{"formula": "three-coordinated O vacancy next to the Ti dopant in HfO2 (Δμ(O) = −4 eV)", "xc": "VASP (PBEsol, Makov-Payne)", "first-electron relaxation energy [eV]": 0.955, "first-electron optical trap depth [eV]": 2.40, "E_B [eV]": 0.485}